First-principles data

Si(100)-(2×1), with one H on each dimer atom, N atom (in C6H18N3Sn; bonded to 2 C and Sn; one of 3 alike) of reacted Sn(NMe2)4 (split into C6H18N3Sn (on Si) and C2H6N (on Si)), coverage 0.85 per nm²
functional: HSE06 ΔSCF on r2SCAN+rVV10 geometries
remark: its lab check passed, but had no case like this; other products may be lower
core-level N 1s binding energy (from the vacuum level of the adsorbate-free surface, calibrated to one measured line): 402.32 eV

Mo(110), with half a layer of O in threefold hollows (2×1), N atom (bonded to H, C and N; donating an H bond to O) of intact adsorbed 1,2,4-triazole, coverage 0.89 per nm²
functional: RPBE ΔSCF on r2SCAN+rVV10 geometries
remark: its lab check passed, but had no case like this
core-level N 1s binding energy (from the Fermi level, calibrated to one measured line): 401.06 eV

(0001) face of beta-Si3N4 bearing 6.0 NH2 and 6.0 NH species per square nanometre, surface N atom (bonded to 2 Si, and to Hf of the adsorbate; 1.5 Å below the adsorbate-free surface's top heavy atom) beside the adsorbed product of the step Hf-N-H* + AlCl3 → Hf-N-AlCl2* + HCl (earlier: HfCl4 binds at N-H and loses Cl as HCl, then NH3 replaces the grafted group's Cl with NH2, releasing HCl (three times)), adsorbed at a surface density of 0.67 × 10¹⁴ per cm²
functional: HSE06 ΔSCF on r2SCAN+rVV10 geometries
remark: its lab check passed, but had no case like this; the product may have lower forms
core-level N 1s binding energy (from the vacuum level of the adsorbate-free surface, calibrated to one measured line): 399.53 eV
core-level N 1s binding-energy shift (relative to the substrate's own line): -0.91 eV

Si3N4/GaN (polar faces), mean line of the regular N atoms inside the amorphous Si3N4 in a stack
functional: HSE06 ΔSCF
remark: one small model of the interface; includes this model's interface dipole
core-level N 1s binding energy (from the valence band maximum of GaN, calibrated to one measured line): 395.39 eV

silanol-terminated SiO2 (α-cristobalite, (101) face) with 4.9 single ≡Si–OH sites per nm², N atom (in CH5AlN; bonded to 2 H and Al; accepting an H bond from O) of the adsorbed product of the step O-AlMe2* + NH3 → O-AlMe(NH2)* + CH4 (earlier: AlMe3 monomer binds at O-H and loses Me as CH4), adsorbed at a surface density of 0.61 × 10¹⁴ per cm²
functional: r2SCAN ΔSCF on r2SCAN+rVV10 geometries
remark: its lab check passed, but had no case like this; the product may have lower forms
core-level N 1s binding energy (from the vacuum level of the adsorbate-free surface, calibrated to one measured line): 403.96 eV

bare TiN(100), surface N atom (bonded to 5 Ti, and to Si of the adsorbate; 0.3 Å above the adsorbate-free surface's top heavy atom) beside the adsorbed product of the step SiMe3(NMe2) → SiMe3* + NMe2*, coverage 0.86 per nm²
functional: RPBE ΔSCF on r2SCAN+rVV10 geometries
remark: its lab check passed, but had no case like this; the product may have lower forms
core-level N 1s binding energy (from the Fermi level, calibrated to one measured line): 397.55 eV
core-level N 1s binding-energy shift (relative to the substrate's own line): 0.33 eV

clean (010) face of orthorhombic NiSi (Pnma, shortest axis b), N atom (bonded to 2 C and Si, and to Si of the surface) of intact adsorbed SiH3(NiPr2), adsorbed at a surface density of 0.89 × 10¹⁴ per cm²
functional: PBEsol ΔSCF on r2SCAN+rVV10 geometries
remark: its lab check passed, but had no case like this; the thin slab distorts; the surface is metastable, as it has a lower form
core-level N 1s binding energy (from the Fermi level, calibrated to one measured line): 399.46 eV

OH-terminated β-Ga2O3(010) with 5.8 terminal and 5.8 bridging hydroxyls per nm², N atom (in C9H24HfN3; bonded to 2 C and Hf; one of 3 alike) of the adsorbed product of the step O-H* + Hf(NEtMe)4 → O-Hf(NEtMe)3* + HNEtMe, adsorbed at a surface density of 0.73 × 10¹⁴ per cm²
functional: HSE06 ΔSCF on r2SCAN+rVV10 geometries
remark: its lab check passed, but had no case like this; the product may have lower forms
core-level N 1s binding energy (from the vacuum level of the adsorbate-free surface, calibrated to one measured line): 401.81 eV

bare RuAl (110) substrate, N atom (bonded to C and N, and to Ru of the surface) of intact adsorbed benzotriazole, adsorbed at a surface density of 1.00 × 10¹⁴ per cm²
functional: PBEsol ΔSCF on r2SCAN+rVV10 geometries
remark: its lab check passed, but had no case like this
core-level N 1s binding energy (from the Fermi level, calibrated to one measured line): 399.51 eV

hydroxylated monoclinic HfO2(-111), with 2.3 terminal OH and 2.3 bridging OH per nm², N atom (in C6H18N3Zr; bonded to 2 C and Zr) of reacted Zr(NMe2)4 (split into C6H18N3Zr (on Hf and O) and C2H7N (with H from the slab, with no bond to the surface)), coverage 0.76 per nm²
functional: r2SCAN ΔSCF on r2SCAN+rVV10 geometries
remark: its lab check passed, but had no case like this; other products may be lower
core-level N 1s binding energy (from the vacuum level of the adsorbate-free surface, calibrated to one measured line): 402.63 eV

gaseous (N,N'-diisopropylacetamidinato)copper dimer ([Cu(iPr-amd)]2), N atom (bonded to 2 C and Cu; one of 4 alike), gas phase, single molecule
functional: HSE06 ΔSCF on r2SCAN+rVV10 geometries
remark: its lab check passed, but lacked some of these elements
core-level N 1s binding energy (from the vacuum level, calibrated to one measured line): 402.96 eV
core-level N 1s binding-energy shift (relative to N bonded to 3 H in gaseous NH3): -2.56 eV

clean (111) surface of copper, N atom (bonded to 2 C) of intact adsorbed 1,2,4-triazole, adsorbed at a surface density of 1.14 × 10¹⁴ per cm²
functional: PBEsol ΔSCF on r2SCAN+rVV10 geometries
remark: its lab check passed, but had no case like this; a charge-transfer final state, so the main line may lie higher
core-level N 1s binding energy (from the Fermi level, calibrated to one measured line): 399.29 eV